Calculated properties

Q: What does DFT (r2SCAN) give for LaPdAu₂ [Cmcm]?
A: The average interband ε₂ between 800 and 2500 nm is 31.

Q: What does DFT (r2SCAN) give for La₃Ru₃Ga [Cmcm]?
A: The average interband ε₂ between 800 and 2500 nm is 41.

Task: estimate the DFT (r2SCAN) result for ordered Hf₀.₅Ti₀.₅Au₂ [P4/mmm].
Answer: average interband ε₂ between 800 and 2500 nm 23

Task: estimate the DFT (r2SCAN) result for HfPd2Au [P4/mmm].
Answer: average interband ε₂ between 800 and 2500 nm 13

Task: estimate the DFT (r2SCAN) result for IrAl₃ [P6₃/mmc].
Answer: average interband ε₂ between 800 and 2500 nm 7.2

Q: What does DFT (r2SCAN) give for Ti₃InCN [P3̄m1]?
A: The average interband ε₂ between 800 and 2500 nm is 38.

Q: What does DFT (r2SCAN) give for V₂Co₂Rh [P4/mbm]?
A: The average interband ε₂ between 800 and 2500 nm is 49.

Q: What does DFT (r2SCAN) give for Hf₂TiNiRh₂Al₃ [Amm2]?
A: The average interband ε₂ between 800 and 2500 nm is 37.

Task: estimate the DFT (r2SCAN) result for La₃RhAl₃Si₂ [P6̄2m].
Answer: average interband ε₂ between 800 and 2500 nm 20

Task: estimate the DFT (r2SCAN) result for Fe2NbGa [P4/mmm].
Answer: average interband ε₂ between 800 and 2500 nm 36

Task: estimate the DFT (r2SCAN) result for Mo₂Ga₅ [P4/mbm].
Answer: average interband ε₂ between 800 and 2500 nm 37

Q: What does DFT (r2SCAN) give for Sc₃Cu₄Ge₄ [Immm]?
A: The average interband ε₂ between 800 and 2500 nm is 21.

Task: estimate the DFT (r2SCAN) result for TiMoGe [Pnma].
Answer: average interband ε₂ between 800 and 2500 nm 35

Task: estimate the DFT (r2SCAN) result for Ta5Ga2Sn [Fmmm].
Answer: average interband ε₂ between 800 and 2500 nm 32

Q: What does DFT (r2SCAN) give for Hf₈C₄N [R3̄m]?
A: The average interband ε₂ between 800 and 2500 nm is 28.

Task: estimate the DFT (r2SCAN) result for Mg2MoRh5B2 [P4/mbm].
Answer: average interband ε₂ between 800 and 2500 nm 33

Task: estimate the DFT (r2SCAN) result for CaAu₂In [Fm3̄m].
Answer: average interband ε₂ between 800 and 2500 nm 50

Task: estimate the DFT (r2SCAN) result for Sc2Co3Pd [P63/mmc].
Answer: average interband ε₂ between 800 and 2500 nm 48

Q: What does DFT (r2SCAN) give for TaNi₄Ga [C2/m]?
A: The average interband ε₂ between 800 and 2500 nm is 43.

Task: estimate the DFT (r2SCAN) result for TiMnRu2 [P4/mmm].
Answer: average interband ε₂ between 800 and 2500 nm 32

Task: estimate the r2SCAN+rVV10 result for CaLaTe₂ [P4/mmm].
Answer: average interband ε₂ between 800 and 2500 nm 0.87

Task: estimate the DFT (r2SCAN) result for Ta₂Ir₂Au [P4/mbm].
Answer: average interband ε₂ between 800 and 2500 nm 32